Computed values

Q: What does DD-PBE0 on HSE06 geometries give for Ga on Zr's site next to a vacancy of O in monoclinic ZrO2 (space group P21/c) (charge 0, spin 1/2, on the O site with 3 Zr at a mean 2.09 Å, about C1 symmetry, nucleus: Ga with 5 O at 1.91 to 2.10 Å, part of the defect, 4.29 Å from the atom with the most spin) (remark: this charge is never the stable one; the isotropic part lacks core polarization)?
A: The Fermi contact term for ⁶⁹Ga is 432 MHz and the b(⁶⁹Ga) (axial hf term, A∥ = a + 2b) is 11.2 MHz.

Q: What does DFT-HSE06 give for Si_C near the SiO2/4H-SiC heterointerface, model 3 with both polar faces (distance 0.5 Å into the 4H-SiC layer from interface 2, 4H-SiC C-face (000-1) / SiO2, site with 4 bonds to Si) (remark: one site in one model; shallow levels aren't counted; includes a wider rearrangement of the stack)?
A: The trap charge state in equilibrium with E_F at E_v of 4H-SiC is 1 e and the q at E_F = E_CBM (4H-SiC) is 0.00 e.

Task: estimate the DFT-PBEsol result for the band of the antisymmetric Mo-F stretch of F bonded to Mo (mixed with the Mo-O stretch of OH bonded to Hf and Mo; one mode per cell) at the reacting site after the step O-MoF5* + H2O → O-MoF4(OH)* + HF (earlier: MoF6 binds at O-H and loses F as HF) on HfO2(-111) (monoclinic, hydroxylated, terminal OH 2.3/nm², bridging OH 2.3/nm²) (cell area 1.3 nm²) (remark: not checked against measurements; other bonds also changed, which the equation doesn't show; the product may have lower forms).
Answer: IR intensity per cell with the field normal to the surface 0.4 km/mol

Q: What does DFT-r2SCAN give for an O atom (bonded to 1 In and 3 Zn; 2.80 Å from the defect) at interstitial H (charge +1; as a hydroxyl; nearest metals Zn at 2.3 Å, Zn at 2.4 Å, In at 2.7 Å, Zn at 2.9 Å and Zn at 3.2 Å) in amorphous In-Zn-O with In:Zn = 1:3 (remark: such values missed their lab check; a learned potential made the glass; includes a lasting rearrangement of the glass)?
A: The ¹⁷O QCC (C_Q) is 2.41 MHz and the electric field gradient asymmetry parameter is 0.88.

Task: estimate the rev-vdW-DF2 result for the loss of one O atom from adsorbed HCO to the Rh(100) surface, leaving CH* and O* (remark: not checked against measurements).
Answer: reaction energy with each species adsorbed separately -0.21 eV

Task: estimate the HSE06+D3(BJ)//r²SCAN+rVV10 result for the clean GaN(10-10) surface with an adsorbed Ru_4 cluster (unreacted on the surface) (remark: the same calculation in r2SCAN+rVV10 missed its lab check; a larger cell may hold a lower, longer shape; the program warned about an electronic state; its magnetic state differs between methods).
Answer: energy of the heaped or upright form relative to the flat-lying form -0.20 eV

Task: estimate the DFT-r2SCAN result for the tetragonal (P42/nmc) phase of HfO2 doped with Eu on 12.5% of cation sites, with 3.12% of the O sites vacant for charge compensation (0 GPa, Hf28Eu4O62 quasirandom supercell, single configuration) (remark: the same calculation in r2SCAN+rVV10 missed its lab check; the tetragonal cell is distorted, and is tetragonal only on average).
Answer: relative energy with respect to the ferroelectric Pca2_1 phase -12.9 meV per formula unit

Task: estimate the rev-vdW-DF2//r²SCAN+rVV10 result for the etch reaction 1/2 Sc2O3(s) + 3 CF3COOH(g) → Sc(CF3COO)3(g) + 1.5 H2O(g) of crystalline Sc2O3 (space group Ia-3) (remark: only r2SCAN+rVV10 has a lab check's verdict).
Answer: energy of the overall reaction per atom removed 0.71 eV